{"formula": "K2Pt(NO2)4Br2", "sg": "P21/c", "xc": "r2SCAN", "ω_max [cm^-1]": 1545, "frequency of the highest longitudinal optical (LO) mode at the Γ point [cm^-1]": 1545, "average phonon frequency [cm^-1]": 446, "Debye temperature Θ_D based on the mean phonon frequency ⟨ω⟩ [K]": 855, "largest phonon band gap [cm^-1]": 478, "ZPE [meV/atom]": 82.9}
{"formula": "LaCoGe", "sg": "P4/nmm", "xc": "r2SCAN", "ω_max [cm^-1]": 229, "average phonon frequency [cm^-1]": 144, "Debye temperature Θ_D based on the mean phonon frequency ⟨ω⟩ [K]": 277, "largest phonon band gap [cm^-1]": 0, "ZPE [meV/atom]": 26.8, "isochoric specific heat capacity (298 K) [J g⁻¹ K⁻¹]": 0.265}
{"formula": "RbTaCl6", "sg": "C2/c", "xc": "r2SCAN+rVV10", "ω_max [cm^-1]": 381, "average phonon frequency [cm^-1]": 161, "Debye temperature Θ_D based on the mean phonon frequency ⟨ω⟩ [K]": 309, "largest phonon band gap [cm^-1]": 100, "ZPE [meV/atom]": 30.0, "isochoric specific heat capacity (298 K) [J g⁻¹ K⁻¹]": 0.389}
{"formula": "phosphorus (P)", "sg": "P-3m1", "measured": "P (red): Debye temperature 325 K (0 K)", "xc": "r2SCAN+rVV10", "ω_max [cm^-1]": 545, "average phonon frequency [cm^-1]": 287, "Debye temperature Θ_D based on the mean phonon frequency ⟨ω⟩ [K]": 550, "largest phonon band gap [cm^-1]": 141, "ZPE [meV/atom]": 53.4, "isochoric specific heat capacity (298 K) [J g⁻¹ K⁻¹]": 0.670}
{"formula": "LaCrO4F", "sg": "C2/m", "xc": "r2SCAN", "ω_max [cm^-1]": 1059, "frequency of the highest longitudinal optical (LO) mode at the Γ point [cm^-1]": 1059, "average phonon frequency [cm^-1]": 358, "Debye temperature Θ_D based on the mean phonon frequency ⟨ω⟩ [K]": 687, "largest phonon band gap [cm^-1]": 350, "ZPE [meV/atom]": 66.6}
{"formula": "Tl2GeSe3", "sg": "P-1", "xc": "r2SCAN+rVV10", "ω_max [cm^-1]": 313, "frequency of the highest longitudinal optical (LO) mode at the Γ point [cm^-1]": 313, "average phonon frequency [cm^-1]": 107, "Debye temperature Θ_D based on the mean phonon frequency ⟨ω⟩ [K]": 205, "largest phonon band gap [cm^-1]": 50, "ZPE [meV/atom]": 19.9}
{"formula": "AlSiAsS", "sg": "P3m1", "xc": "r2SCAN+rVV10", "ω_max [cm^-1]": 515, "frequency of the highest longitudinal optical (LO) mode at the Γ point [cm^-1]": 515, "average phonon frequency [cm^-1]": 267, "Debye temperature Θ_D based on the mean phonon frequency ⟨ω⟩ [K]": 512, "largest phonon band gap [cm^-1]": 79, "ZPE [meV/atom]": 49.7}
{"formula": "BiSbTe2S", "sg": "R3m", "xc": "r2SCAN+rVV10", "ω_max [cm^-1]": 233, "frequency of the highest longitudinal optical (LO) mode at the Γ point [cm^-1]": 229, "average phonon frequency [cm^-1]": 104, "Debye temperature Θ_D based on the mean phonon frequency ⟨ω⟩ [K]": 199, "largest phonon band gap [cm^-1]": 0, "ZPE [meV/atom]": 19.3}
{"formula": "SrEr2O4", "sg": "Pnma", "xc": "r2SCAN", "ω_max [cm^-1]": 630, "frequency of the highest longitudinal optical (LO) mode at the Γ point [cm^-1]": 630, "average phonon frequency [cm^-1]": 283, "Debye temperature Θ_D based on the mean phonon frequency ⟨ω⟩ [K]": 543, "largest phonon band gap [cm^-1]": 32, "ZPE [meV/atom]": 52.6}
{"formula": "perovskite TbVO3", "sg": "Pnma", "xc": "r2SCAN+U", "ω_max [cm^-1]": 676, "average phonon frequency [cm^-1]": 351, "Debye temperature Θ_D based on the mean phonon frequency ⟨ω⟩ [K]": 674, "largest phonon band gap [cm^-1]": 54, "ZPE [meV/atom]": 65.3, "isochoric specific heat capacity (298 K) [J g⁻¹ K⁻¹]": 0.373}
{"formula": "Bi2TiO5", "sg": "Cmc2_1", "xc": "r2SCAN", "ω_max [cm^-1]": 879, "frequency of the highest longitudinal optical (LO) mode at the Γ point [cm^-1]": 872, "average phonon frequency [cm^-1]": 306, "Debye temperature Θ_D based on the mean phonon frequency ⟨ω⟩ [K]": 587, "largest phonon band gap [cm^-1]": 86, "ZPE [meV/atom]": 56.9}
{"formula": "alpha-samarium(III) sulfide", "xc": "r2SCAN", "ω_max [cm^-1]": 336, "average phonon frequency [cm^-1]": 183, "Debye temperature Θ_D based on the mean phonon frequency ⟨ω⟩ [K]": 350, "largest phonon band gap [cm^-1]": 0, "ZPE [meV/atom]": 34.0, "isochoric specific heat capacity (298 K) [J g⁻¹ K⁻¹]": 0.292}
{"formula": "NbNiGe", "sg": "Pnma", "xc": "r2SCAN", "ω_max [cm^-1]": 307, "average phonon frequency [cm^-1]": 194, "Debye temperature Θ_D based on the mean phonon frequency ⟨ω⟩ [K]": 372, "largest phonon band gap [cm^-1]": 9, "ZPE [meV/atom]": 36.1, "isochoric specific heat capacity (298 K) [J g⁻¹ K⁻¹]": 0.308}
{"formula": "HgZn2O3", "sg": "Fdd2", "xc": "r2SCAN", "remark": "may be too low, without LO-TO splitting", "ω_max [cm^-1]": 547}
{"formula": "Ba6Ru2ON6", "sg": "R-3", "xc": "r2SCAN", "ω_max [cm^-1]": 764, "average phonon frequency [cm^-1]": 213, "Debye temperature Θ_D based on the mean phonon frequency ⟨ω⟩ [K]": 408, "largest phonon band gap [cm^-1]": 268, "ZPE [meV/atom]": 39.6, "isochoric specific heat capacity (298 K) [J g⁻¹ K⁻¹]": 0.295}
{"formula": "Ba2CoRuO6", "sg": "C2/m", "xc": "r2SCAN+U", "ω_max [cm^-1]": 714, "average phonon frequency [cm^-1]": 317, "Debye temperature Θ_D based on the mean phonon frequency ⟨ω⟩ [K]": 608, "largest phonon band gap [cm^-1]": 0, "ZPE [meV/atom]": 59.0, "isochoric specific heat capacity (298 K) [J g⁻¹ K⁻¹]": 0.376}
{"formula": "Nb4Ni4Si7", "sg": "I4/mmm", "xc": "r2SCAN", "ω_max [cm^-1]": 466, "average phonon frequency [cm^-1]": 256, "Debye temperature Θ_D based on the mean phonon frequency ⟨ω⟩ [K]": 491, "largest phonon band gap [cm^-1]": 0, "ZPE [meV/atom]": 47.6, "isochoric specific heat capacity (298 K) [J g⁻¹ K⁻¹]": 0.406}
{"formula": "EuIrSi3", "sg": "I4mm", "xc": "r2SCAN", "ω_max [cm^-1]": 437, "average phonon frequency [cm^-1]": 214, "Debye temperature Θ_D based on the mean phonon frequency ⟨ω⟩ [K]": 410, "largest phonon band gap [cm^-1]": 45, "ZPE [meV/atom]": 39.8, "isochoric specific heat capacity (298 K) [J g⁻¹ K⁻¹]": 0.262}
{"formula": "Ba2As2O5", "sg": "P2_1/c", "xc": "r2SCAN", "ω_max [cm^-1]": 765, "frequency of the highest longitudinal optical (LO) mode at the Γ point [cm^-1]": 763, "average phonon frequency [cm^-1]": 274, "Debye temperature Θ_D based on the mean phonon frequency ⟨ω⟩ [K]": 526, "largest phonon band gap [cm^-1]": 50, "ZPE [meV/atom]": 51.0}
{"formula": "La3BO3N2", "sg": "Pnma", "xc": "r2SCAN", "ω_max [cm^-1]": 1192, "frequency of the highest longitudinal optical (LO) mode at the Γ point [cm^-1]": 1192, "average phonon frequency [cm^-1]": 363, "Debye temperature Θ_D based on the mean phonon frequency ⟨ω⟩ [K]": 696, "largest phonon band gap [cm^-1]": 170, "ZPE [meV/atom]": 67.5}
{"formula": "MgV2O4", "sg": "Cm", "xc": "r2SCAN+U", "ω_max [cm^-1]": 726, "frequency of the highest longitudinal optical (LO) mode at the Γ point [cm^-1]": 723, "average phonon frequency [cm^-1]": 388, "Debye temperature Θ_D based on the mean phonon frequency ⟨ω⟩ [K]": 745, "largest phonon band gap [cm^-1]": 0, "ZPE [meV/atom]": 72.2}
{"formula": "NdTiO3", "sg": "Pnma", "xc": "r2SCAN+U", "ω_max [cm^-1]": 653, "frequency of the highest longitudinal optical (LO) mode at the Γ point [cm^-1]": 653, "average phonon frequency [cm^-1]": 321, "Debye temperature Θ_D based on the mean phonon frequency ⟨ω⟩ [K]": 615, "largest phonon band gap [cm^-1]": 61, "ZPE [meV/atom]": 59.6}
{"formula": "cubic antiperovskite potassium auride oxide", "xc": "r2SCAN+rVV10", "ω_max [cm^-1]": 325, "frequency of the highest longitudinal optical (LO) mode at the Γ point [cm^-1]": 317, "average phonon frequency [cm^-1]": 123, "Debye temperature Θ_D based on the mean phonon frequency ⟨ω⟩ [K]": 235, "largest phonon band gap [cm^-1]": 41, "ZPE [meV/atom]": 22.8}
{"formula": "Cs2LiVO4", "sg": "Cmc2_1", "xc": "r2SCAN", "ω_max [cm^-1]": 887, "frequency of the highest longitudinal optical (LO) mode at the Γ point [cm^-1]": 887, "average phonon frequency [cm^-1]": 317, "Debye temperature Θ_D based on the mean phonon frequency ⟨ω⟩ [K]": 608, "largest phonon band gap [cm^-1]": 273, "ZPE [meV/atom]": 59.0}